Calculated properties

Compound  Space group  Theory  Volume [Å³ per atom]
Ac₂FeRhO₆  No. 14  r2SCAN+U  13